Formula  Symmetry  System  Method  Remark  Result  lab value
rock-salt HfC  Fm-3m  at 16 GPa  DFT (PBEsol)  -  electron-phonon coupling constant λ 0.155; electrons' mean free path at 300 K 29.85 nm  -
WC-type MoP  -  +1.5% [1-100] uniaxial strain  DFT (r2SCAN)  -  electron-phonon coupling constant λ 0.280; electrons' mean free path at 300 K 10.27 nm  -
B2 CoAl  Pm-3m  at a pressure of 5 GPa  DFT (r2SCAN)  -  electron-phonon coupling constant λ 0.054; electrons' mean free path at 300 K 90.80 nm  -
fcc Ti  -  -  DFT (PBEsol)  -  electron-phonon coupling constant λ 1.192; electrons' mean free path at 300 K 1.626 nm  Ti (hcp, P63/mmc): electron–phonon coupling constant = 0.38
CdPd  P-6m2  -  DFT (PBEsol)  doubtful  electron-phonon coupling constant λ 0.205  -
body-centered cubic V  -  at a pressure of 12 GPa  DFT (PBEsol)  doubtful  electron-phonon coupling constant λ 1.450  V (Im-3m) at ambient pressure: electron–phonon coupling constant = 0.6 (empirical, from tunnelling or Tc measurements)
L12 ScIn3  -  lattice fixed to that of YIn3  DFT (PBEsol)  -  electron-phonon coupling constant λ 0.629; electrons' mean free path at 300 K 6.695 nm  -
ε-ZrH2  -  uniaxial [100] strain of -3.6%, laterally clamped  DFT (PBEsol)  -  electron-phonon coupling constant λ 0.210; electrons' mean free path at 300 K 14.49 nm  -
B2 PdCu  Pm-3m  -  DFT (PBEsol)  doubtful  electron-phonon coupling constant λ 0.114  -
L12 Ni3Ge  -  at a pressure of 12 GPa  DFT (r2SCAN)  doubtful  electron-phonon coupling constant λ 0.109; electrons' mean free path at 300 K 10.92 nm  -
B1 ScAs  -  at a pressure of 8 GPa  DFT (PBEsol)  -  electron-phonon coupling constant λ 0.114; electrons' mean free path at 300 K 31.32 nm  -
antiperovskite Ti3InC  -  -  DFT (r2SCAN)  -  electron-phonon coupling constant λ 0.290; electrons' mean free path at 300 K 3.901 nm  -
B2 RuGa  Pm-3m  -  DFT (r2SCAN)  -  electron-phonon coupling constant λ 0.506; electrons' mean free path at 300 K 5.893 nm  -
NiH  Fm-3m  -  DFT (r2SCAN)  -  electron-phonon coupling constant λ 0.234; electrons' mean free path at 300 K 15.13 nm  -
LuH2  Fm-3m  lattice fixed to that of LaH2  DFT (PBEsol)  -  electron-phonon coupling constant λ 0.707; electrons' mean free path at 300 K 3.368 nm  -